Simulation summary

r²SCAN run on In4GaAs2Bi3 (100) (space group I-4m2, No. 119), 9.2 Å slab finished: ionization potential = 4.23 eV
GGA-PBE run on AgSnSe2 (11-20) (space group R-3m, No. 166), 4.1 Å slab finished: work function = 5.06 eV
r2SCAN+D3(BJ) run on red HgI2, two-dimensional crystal, 3-layer finished: electron affinity = 4.56 eV
GGA-PBE run on NbPO5 (space group P4/nmm, No. 129), O_{i}× center, 28 atoms per supercell, pure elements as reference (remark: doubtful: it includes the strain energy of another functional's geometry) finished: formation energy = 1.95 eV
GGA-PBE run on CsBr (space group I4/mmm, No. 139), Se_{Br} center, doped at 1 in 16, biaxially strained by -1.5% in the (001) plane finished: lattice constant a = 5.145 Å, lattice constant c = 7.446 Å, mean distance from the doped site to its 6 nearest neighbours = 3.686 Å, change in volume per atom = 0.179 %
r²SCAN run on MgHgSe2 (space group P3m1, No. 156), Sb_{Se} center (next to 1 Hg and 3 Mg), 5.56% Sb-doped finished: net spin moment of the cell = 1 μB, largest spin moment on one atom = 0.221 μB
GGA-PBE run on PbSiGe2 (11-20) (space group R3m, No. 160), 8.5 Å slab (remark: doubtful) finished: density of states within about 0.2 eV of the Fermi level = 0.230 states/eV per atom
GGA-PBE run on M-type LuTaO4, Va_{O}× center (4-fold site), 24 atoms per supercell, pure elements as reference finished: formation energy = 5.92 eV
PBE+D3(BJ) run on Ga2Te2ClI (space group P2/m, No. 10), two-dimensional crystal, 4-layer finished: hole mass (harmonic mean over directions) = 0.442 m_e
HSE06@PBE run on NaNCO (11-20) (space group R3m, No. 160), 6.9 Å slab finished: electron affinity = 1.34 eV
GGA-PBEsol run on NiAu (space group R-3m), (10-10) surface, 6.5 Å film finished: work function = 5.06 eV
PET-OMat-S (machine-learned potential) run on Ta2Nb2CN3 (space group P3m1, No. 156) (remark: without LO-TO splitting) finished: highest zone-center phonon frequency = 666 cm⁻¹
GGA-PBEsol run on PbSnF4 (space group C2221), In substituting for Sn, 1 in 4 finished: substitution energy = 0.96 eV
PBE+D3(BJ) run on CdSiS3 (space group P3m1, No. 156), two-dimensional crystal, 2-layer (remark: doubtful) finished: work function = 4.90 eV
LDA run on GeSc2TeS3 (space group Imm2) (remark: doubtful: the cell and its end members may not have kept one structure) finished: energy of mixing from GeSc2Te4 and GeSc2S4 in the I-4m2 structure = 95.59 meV/atom
GGA-PBEsol run on Ru2ZnGe (110) (space group P4/mmm, No. 123), 8.4 Å slab finished: work function = 4.80 eV
GGA-PBEsol run on CoNi2Si6 (100) (space group I4/mmm, No. 139), 3.8 Å slab finished: surface energy = 1.66 J/m²
WC run on LiPdGa2 (space group Fm-3m) finished: density of states within about 0.4 eV of the Fermi level = 0.240 states/eV per atom
GGA-PBEsol run on pyrite-type IrS2, Sb_{Ir} center, 12.5% Sb-doped finished: lattice constant a = 5.779 Å, mean distance from the doped site to its 6 nearest neighbours = 2.594 Å, change in volume per atom = 5.348 %
GGA-PBEsol run on GeSiN2O (100) (space group P2_1, No. 4), 19.2 Å slab finished: mean distance to the nearest neighbour = 1.690 Å, distance between the film's outermost nuclei = 17.68 Å, shortest distance between two atoms = 1.605 Å
r2SCAN+D3(BJ) run on β-Si3N4 (0001) (space group P6_3/m, No. 176), 5.8 Å slab finished: ionization potential = 6.36 eV
GGA-PBE run on C, P substituting for C in a sheet, 1 in 32 finished: ionization potential = 4.36 eV
GGA-PBE run on In3NPAs (11-20) (space group P3m1, No. 156), 6.0 Å slab finished: computed band gap = 0.47 eV
rev-vdW-DF2 run on IrPtGe2 (space group Pmn21) (remark: doubtful: it includes the strain energy of another functional's geometry) finished: formation energy = -0.34 eV per atom
r2SCAN+rVV10 run on TiMoN2 (11-20) (space group P-6m2, No. 187), 8.6 Å slab finished: work function = 4.21 eV
revPBE run on RuNiGe4 (space group R-3m, No. 166), Va_{Ni}× center, simulation box of 24 atoms finished: density of states within about 0.4 eV of the Fermi level = 0.528 states/eV per atom
HSE06@PBE run on hexagonal ZnTe (11-20) (space group P6_3mc, No. 186), 10.7 Å slab finished: ionization potential = 5.74 eV [experimental value: ZnTe (F-43m): ionisation energy = 5.79 eV]
GGA-PBE run on A15 Mo3Al (space group Pm-3n, No. 223), Ge_{Al} center, 1 out of 8 finished: density of states within about 0.4 eV of the Fermi level = 0.472 states/eV per atom
HSE06+D3(BJ) run on B3AlP2As2 (010) (space group Cm, No. 8), 8.5 Å slab finished: computed band gap = 1.07 eV
LDA run on SrAgAs (11-20) (space group P6_3/mmc, No. 194), 4.4 Å slab finished: surface energy = 0.99 J/m²
LDA run on VS2 (space group P-3m1, No. 164), Sb_{S} center, 12.5% Sb-doped finished: density of states within about 0.4 eV of the Fermi level = 0.648 states/eV per atom, net spin moment of the cell = 0.000 μB, largest spin moment on one atom = 0.000 μB
r²SCAN run on CuInO2 (space group C2/m, No. 12), Cd_{Cu} center, doped at 1 in 9, biaxially strained by +0.75% in the (11-20) plane finished: substitution energy = 0.24 eV